Compound & Space group & System & Functional & Remark & Result \\
\hline
trigonal YGaGe & P3m1 & neutral Ga on the Ge site (GaGe), 24-atom supercell & PBEsol & - & density of states within about 0.4 eV of the Fermi energy 0.226 states/eV per atom \\
(110)-oriented tetragonal YScRhPt surface & P4mm & d$_{slab}$ = 9.4 Å & HSE12s & - & electron work function 3.64 eV \\
orthorhombic Sc$_{4}$Sb$_{3}$Te & Cmmm & neutral Sb vacancy (VSb) (site 1 of 2), 32 atoms per supercell, pure elements as reference & PET-MAD-S 1.6 (machine-learned potential) & - & E$_{f}$ 3.53 eV \\
(10$\bar{1}$1)-oriented rhombohedral Ag$_{4}$Cu surface & R$\bar{3}$m & d$_{slab}$ = 9.8 Å & r2SCAN & - & electron work function 4.17 eV \\
tetragonal Hf$_{2}$PdCu$_{2}$ & P4/mbm & Pd-site Ni (NiPd), on 1 of 6 sublattice sites & HSE06 & - & density of states within about 0.4 eV of the Fermi energy 0.595 states/eV per atom \\
Tl₂PtCl₄Br₂(1 0 1) & No. 139 & 5.7 Å thick & r2SCAN & - & E$_{vac}$ − E$_{CBM}$ 5.03 eV \\
rhombohedral Mg$_{4}$Zn$_{3}$ & R$\bar{3}$ & - & r2SCAN & - & density of states within about 0.4 eV of the Fermi energy 0.293 states/eV per atom \\
Nb5S2 & I4/mmm & (110) surface, 4.7 Å film & r2SCAN+rVV10 & - & electron work function 4.01 eV \\
monoclinic Ga$_{7}$AlP$_{3}$As$_{5}$ & Cm & P-site N (NP) (site 3 of 3), on 1 of 6 sublattice sites & HISS+SOC & - & theoretical largest eigenvalue gap in the neighborhood of the Fermi level 1.330 eV; theoretical electronic gap between occupied and empty levels 1.330 eV \\
rhombohedral KAcSeTe & R3m & neutral Te vacancy (VTe), 28 atoms per supercell, pure elements as reference & PBEsol & doubtful & E$_{f}$ 3.83 eV \\
MnAu$_{3}$ & - & (100)-oriented film, around 8 angstroms thick, outermost gold swapped out for copper & PBEsol & - & electron work function 4.03 eV \\
hexagonal Hf$_{6}$GaSb$_{2}$ & P$\bar{6}$2m & - & PBEsol & - & wavenumber of the lowest-lying optical phonon at the Brillouin zone centre (negative if imaginary) 83.89 cm^-1 \\